Computed values

1. HfPtPd2 (#123), substitutional Cu impurity at the Pd site (Cu_Pd), Cu doping level: 6.25%: HSE06 hybrid DFT electronic DOS in a window of about ±0.4 eV centered on the Fermi energy 0.394 states/eV per atom
2. Ni3GeS4 (I-42m): DFT-LDA electronic DOS in a window of about ±0.4 eV centered on the Fermi energy 0.742 states/eV per atom
3. FePd7 (#225), neutral Pd vacancy defect (v_Pd) (next to 2 Fe and 10 Pd), 32-atom simulation cell: GGA-PBEsol electronic DOS in a window of about ±0.4 eV centered on the Fermi energy 1.233 states/eV per atom, near-EF spin polarization -29.39 %, net spin magnetisation per cell 22.27 Bohr magnetons, largest on-site spin moment 3.408 Bohr magnetons
4. Ni7SiAl8 (#65), middle impurity pair: HSE06 hybrid DFT electronic DOS in a window of about ±0.4 eV centered on the Fermi energy 0.230 states/eV per atom